| crystal | space group | system | method | remark | result |
|---|---|---|---|---|---|
| anatase O₂Ti | I4₁/amd | vanadium dopant on a Ti site, charge +2, spin 1/2, about C1 symmetry, nucleus: Ti with 6 O at 1.88 to 2.23 Å, 2.23 Å from the atom with the most spin | HSE06 hybrid DFT | not checked against measurements; a lower, rearranged state exists; the sign means little, as η is near 1 | ⁴⁷Ti QCC 24.0 MHz; EFG asymmetry parameter η 0.92 |
| monoclinic HfO₂ | P2₁/c | defect pair of a F dopant on an O site and a Ti dopant on a Hf site, charge -1, spin 1, on the O site with 3 Hf at a mean 2.08 Å, about C1 symmetry, nucleus: Ti with 6 O at 2.13 to 2.34 Å and 1 F at 2.22 Å, part of the defect and with the most spin | PBEsol on HSE06 geometries | not checked against measurements | ⁴⁷Ti QCC 18.1 MHz |